First-principles data

formula; symmetry; system; functional; remark; result
IrAl; Pm-3m, No. 221; randomly distributed substitutional W on Ir sites, Ir-site fraction 6%, overall site fraction 2.8/100; LDA on PBEsol geometries; -; density of states at the Fermi level 0.18 states/(eV atom)
splitting of surface-bound CH3CH2OH into surface-bound CH2CH2OH and one hydrogen adatom on iridium (111) precovered with methylcyclopentadienyl at an areal density of 1.9 nm⁻²; -; A = 1.61 nm²; optB88-vdW//rev-vdW-DF2; the same calculation in rev-vdW-DF2 missed its lab check on clean surfaces' barriers; "forward activation barrier from the adsorbed reactant 0.96 eV; Ea of the reverse step, with the products adsorbed apart as the reference 1.01 eV"
4H-silicon carbide; P6_3mc, No. 186; vacancy–sulfur defect pair (V_Si–S_C), 4H polytype, charge -2, Cs symmetry, atom: the defect's S, with 3 Si as neighbours; DFT-r2SCAN; -; "highest single-atom vibrational wavenumber with all other atoms frozen 403 cm⁻¹; second-highest vibrational wavenumber from the single-atom partial Hessian (all other atoms frozen) 401 cm⁻¹; ν̃_E (softest axis, all other atoms fixed) 312 cm⁻¹"
bare molybdenum (110) substrate; -; band of the rock of CH2 bonded to C and three Mo (one mode per cell) at the reacting site before the step Et* → CH2=CH2* + H* (earlier: Et is adsorbed alone), simulation cell of 1.1 nm²; rev-vdW-DF2; such values missed their lab check in r2SCAN+rVV10; harmonic frequency 628 cm⁻¹
initially bare monoclinic HfO2(-111), after replacing 6.9 O per nm² by 2 Br each; -; 1.31 nm² cell; r2SCAN+rVV10; a rebuilt layer, which a real surface needn't reach; ΔV_vac relative to the unmodified surface, referenced to the bulk-like potential in the slab interior 2.05 eV
(101) face of α-cristobalite (SiO2) bearing 4.9 single silanols (≡Si–OH) per square nanometre; -; "reaction O-SnI3* + H2O → O-SnI2(OH)* + HI (co-reactant's ligand exchange; following O-H* + SnI4 → O-SnI3* + HI; the grafted Sn is bonded to one O of the surface), simulation cell of area 1.63 nm²"; transition-state theory on HSE06-D3(BJ)//r2SCAN+rVV10 with a CCSD(T) cluster correction; "r2SCAN+rVV10 missed its lab check on barriers; the products lie above the transition state; the saddle may be that of another motion"; "common logarithm of the reaction rate in s⁻¹ per open site under 1 Torr of reactant gas at 100 °C -6.8; common logarithm of the reaction rate in s⁻¹ per open site under 1 Torr of reactant gas at 200 °C -5.3; common logarithm of the reaction rate in s⁻¹ per open site under 1 Torr of reactant gas at 300 °C -4.3; common logarithm of the reaction rate in s⁻¹ per open site under 1 Torr of reactant gas at 400 °C -3.6; log10 of the first-order rate constant in s⁻¹ for barrier crossing from the adsorbed state at 100 °C -3.8; log10 of the first-order rate constant in s⁻¹ for barrier crossing from the adsorbed state at 200 °C -0.5"
a-In–Ga–Zn–O with cation ratio In:Ga:Zn = 1:3:6; -; "Zn atom (neighbours O at 1.96, 1.97, 2.00 and 2.04 Å; nearest metal Zn at 2.68 Å), melt-quench model no. 6, without defects"; HSE06 ΔSCF on r2SCAN geometries; "not checked against measurements; a learned potential made the glass"; Zn 2p binding energy relative to the average for zinc in the defect-free film 0.00 eV
bare Rh(111); -; "band of the bend of CH bonded to two C and Rh (mixed with the C-C stretch of CH bonded to two C and Rh; the 4th highest in wavenumber of 6 such; 2 modes per cell) at the reacting site before the step C5H5* + H* → CpH (earlier: CpH dissociates at a bond to H), 1.0 nm² cell"; rev-vdW-DF2; not checked against measurements; integrated IR absorption intensity per cell, polarised along the surface normal 0.1 km/mol